Simulation summary

| Formula | Symmetry | Case | Theory | Remark | Result |
|---|---|---|---|---|---|
| a-Si3N4 with 4.3 NH2/nm² and 4.3 NH/nm² | - | reaction N-H* + MoCl5 → N-MoCl4* + HCl at a full inhibitor layer of pivalic acid (bound by tBuCOOH + NH2* → C5H9O2* + NH3; 3.4 per nm²), surface cell area 1.16 nm², p = 10 Pa | transition-state theory on rev-vdW-DF2//r2SCAN+rVV10 | not checked against measurements; from a constrained structure, not a true saddle; its edge-sharing tetrahedra may be unusually reactive; one patch of a glass that a learned potential made; the final products' energy is unknown; the slab has a lower form; with estimated vibrations | log10 of the net turnover frequency in s⁻¹ at 250 °C, neglecting competing reactions -53.3; log10 of the net turnover frequency in s⁻¹ at 400 °C, neglecting competing reactions -41.9; log10 of the net turnover frequency in s⁻¹ at 550 °C, neglecting competing reactions -34.6 |
| the gas-phase dissociative ionization e⁻ + InCl3(NCMe) → InCl3⁺ + MeCN + 2 e⁻ | - | NCMe: acetonitrile | r2SCAN-D4//ωB97X-D3(BJ) | not checked against measurements | 0 K thermochemical threshold energy 11.72 eV |
| ion-pair production in the gas phase (e + FeOBr → FeBr⁺ + O⁻ + e) | - | - | PBE0-D3(BJ)//ωB97X-D3(BJ) | not checked against measurements | 0 K thermochemical threshold energy 10.93 eV |
| Ru(0001), with a quarter layer of O in hcp hollows (2×2) | - | surface Ru atom (bonded to 9 Ru, and to O of the adsorbate; 1.2 Å below the adsorbate-free surface's top heavy atom; one of 3 alike) beside reacted RuO4 (split into O2Ru (on Ru) and 2 × O (on Ru)), coverage 0.99 per nm² | r2SCAN ΔSCF on r2SCAN+rVV10 geometries | its lab check passed, but had no case like this; other products may be lower | Ru 3d5/2 core-level binding energy relative to E_F (calibrated against one experimental peak) 279.97 eV; XPS chemical shift of Ru 3d5/2 from the substrate component -0.02 eV; Ru 3d5/2 initial-state shift vs. the substrate line 0.08 eV; final-state term of ΔE_B(Ru 3d5/2) relative to the substrate peak -0.10 eV |
| amorphous WO3 with 4.1 OH per nm² (a model of tungsten's native oxide) | - | Mo(C6H6)2 adsorbed, 1.46 nm² cell, gas at 10 Pa | transition-state theory on rev-vdW-DF2//r2SCAN+rVV10 | not checked against measurements; a structure isn't fully relaxed; an electron probably moves on adsorption; may be too low, as electrons probably enter the slab's coarsely sampled conduction band; one patch of a glass that a learned potential made; the adsorbed molecule is an ion | log10 θ_eq of the intact molecule at 250 °C, neglecting reactions -1.7 |
| bare (111) face of copper | - | reaction [C4H9O3P]H* + Ru(EtCp)2 → [C4H9O3P]Ru(EtCp)* + EtCpH (Ru(EtCp)2 = bis(ethylcyclopentadienyl)ruthenium) at a full inhibitor layer of butylphosphonic acid (bound by BuPO3H2 → PC4H10O3* + ½ H2; 5.4 per nm²), less one molecule per cell,, A = 1.48 nm² per cell | optB88-vdW//r2SCAN+rVV10 | not checked against measurements; the reference layer relaxed to a lower form | ΔE_rxn (separated reactants → adsorbed products) 1.41 eV; reaction energy between isolated reactants and isolated products 2.54 eV |
| aqueous cleavage of the Si-O bond of Si(C3H7)(OH)2-OSiH3 (a cluster model of a low-k film or a silane's monolayer) by HF | - | microsolvated by 3 extra waters, 1 mol/L etchant, associative route | ωB97M-V/SMD//B3LYP-D4 | this method missed its lab check | gas-phase ΔE_el part of the activation Gibbs energy at 25 °C 14.4 kJ/mol; continuum solvation contribution to ΔG‡ at 25 °C -13.3 kJ/mol; ΔZPE term of the free-energy barrier ΔG‡ at 25 °C 9.5 kJ/mol; thermal enthalpy contribution to ΔG‡ at 25 °C -1.6 kJ/mol; entropic component of the activation free energy (−TΔS, 25 °C) 55.6 kJ/mol |
| Si-terminated HfSi(210) slab with CH4 adsorbed (bulk axes b < c < a) | - | - | rev-vdW-DF2 | this method missed its lab check on binding energies | adsorption free energy in the harmonic approximation at 200 °C and 10 Pa 0.67 eV; adsorption free energy in the harmonic approximation at 300 °C and 10 Pa 0.86 eV; adsorption free energy in the harmonic approximation at 400 °C and 10 Pa 1.05 eV |
| NiCl2 (10-14) with one NiCl2 unit added | - | reaction Ni(acac)* + Cl* + Hacac(g) → Ni(acac)2* + HCl(g) at the added Ni atom (originally bonded to 4 Cl), surface area of 1.44 nm² per cell | RPBE//r2SCAN+rVV10 | not checked against measurements | energy change on ligand uptake 0.74 eV |
| Ni2LaSi | R-3m, #166 | r2SCAN-relaxed structure | r2SCAN + SOC + Boltzmann transport with a constant mean free path | not checked against measurements | orbital MR (B ⊥ I, Bλ = 100 T nm, three-axis average) 1.0 %; orbital MR (B ⊥ I, Bλ = 1000 T nm, three-axis average) 24 %; orbital contribution to the longitudinal magnetoresistance at Bλ = 100 T nm, averaged over x, y and z 0.50 %; orbital contribution to the longitudinal magnetoresistance at Bλ = 1000 T nm, averaged over x, y and z 14 % |
| Pd (palladium) | Fm-3m, #225 | γ-line for a rigid shift of 1/6[11-2] on the (111) plane, biaxially compressed by 2% in the plane | PBEsol on r2SCAN geometries | not checked against measurements | γ_us (normal relaxation only) 218 mJ/m²; γ-surface energy at the full slip vector, atoms relaxed only perpendicular to the slip plane 144 mJ/m² |
| Ta substituting for Cu at the (101)[010] symmetric tilt grain boundary in θ-CuAl2 | - | most stable site, one solute atom per 0.92 nm² | r2SCAN | a lower structure of the clean boundary exists | d_min(Ta-Al) at the Ta solute 2.58 Å; d_min(Ta-Cu) at the Ta solute 2.99 Å; Voronoi volume V_V of solute Ta 16.1 Å^3 |
| uncovered Pt(111) substrate | - | one impact of a neutral 6.8 eV Xe atom, projectile launched 45° from the normal, aimed to miss one top-layer platinum atom by 0.44 Å and another by 1.89 Å, 0 K substrate | r2SCAN molecular dynamics | one trajectory, not a mean | largest depth attained by Xe along the inward normal from the uppermost host atom (negative above it) -1.82 Å; minimum projectile–Pt separation during the impact 2.21 Å; maximum recoil energy of any Pt target atom 1.46 eV |
| the reaction Sc(C2H5)Br2* → Sc(C2H4)Br2* + H* on Al/Sc-terminated Al3Sc(111) | - | - | harmonic transition-state theory on rev-vdW-DF2 | this method missed its lab check on barriers; the barrier may be too low, as DFT didn't follow the whole path | base-10 logarithm of the forward reaction rate constant in s⁻¹ at 200 °C 6.0; base-10 logarithm of the forward reaction rate constant in s⁻¹ at 300 °C 7.2; base-10 logarithm of the forward reaction rate constant in s⁻¹ at 400 °C 8.1; base-10 logarithm of the per-site reverse rate constant in s⁻¹ at 300 °C and unit coverages 7.7 |
| MoF3* → MoF2* + F* on the Si-terminated (10-11) surface of hexagonal MoSi2 | - | - | harmonic transition-state theory on r2SCAN+rVV10//rev-vdW-DF2 | the same calculation in rev-vdW-DF2 missed its lab check on barriers; the saddle has no imaginary mode on a rigid slab; the barrier may be too low, as DFT didn't follow the whole path; the barrier may be far too high, as the path may not begin at the reactant's lowest pose; the path may not begin at the reactant's pose | base-10 logarithm of the per-site reverse rate constant in s⁻¹ at 300 °C and unit coverages 1.6 |
| Si(100)-p(2×2) (clean, buckled dimers) | - | band of the twist of CH2 bonded to C and N (mixed with the wag of CH2 bonded to C and N; 4 modes per cell) at the reacting site after the step Hf(NEtMe)4 → Hf(NEtMe)3* + NEtMe*, in-plane cell area of 1.2 nm² | r2SCAN+rVV10 | not checked against measurements; this method's intensities are noisy on Si and Ge, and weak ones by twofold or more; the product may have lower forms | infrared intensity per cell for polarization perpendicular to the surface 1.2 km/mol |